[r2SCAN+rVV10] clean TiSi2(001) with the C54 structure, inhibitor layer of acetic acid (bound by AcOH → C2H3O2* + H*), 1.57 nm² cell, 0.6 molecules per nm² (remark: the slab has a lower form): ⟨d(C–Si)⟩ for bonds to the surface = 1.96 Å, ⟨d(O–Ti)⟩ for bonds to the surface = 2.01 Å, ⟨d(O–Si)⟩ for bonds to the surface = 1.74 Å, mean Bader charge of the largest adsorbed fragment of a molecule = -2.12 e, Δμ per cell vs. the uninhibited surface (positive for positive end outward) = 0.01 e Å
[r2SCAN+rVV10] Si(100)-2×1:H, with a single H on every dimer atom, full inhibitor layer of 3-hexyne (bound by hexyne + H* → C6H11*), 1.18 nm² cell, 3.4 molecules per nm² (remark: this layer may not form): ⟨d(C–Si)⟩ for bonds to the surface = 1.88 Å, mean Bader charge of the largest adsorbed fragment of a molecule = -0.72 e, Δμ per cell vs. the uninhibited surface (positive for positive end outward) = 0.62 e Å
[r2SCAN+rVV10] pristine NiSi(010) in the Pnma setting, where b is the smallest lattice parameter, full inhibitor layer of (dimethylamino)trimethylsilane (bound by SiMe3(NMe2) → SiC5H14N* + ½ H2), 1.13 nm² cell, 0.9 molecules per nm² (remark: another form might fill its gaps; the full layer is bonded otherwise than a lone molecule; the slab has a lower form): ⟨d(C–Si)⟩ for bonds to the surface = 1.90 Å, ⟨d(N–Si)⟩ for bonds to the surface = 2.02 Å, mean Bader charge of the largest adsorbed fragment of a molecule = -0.77 e, Δμ per cell vs. the uninhibited surface (positive for positive end outward) = 0.94 e Å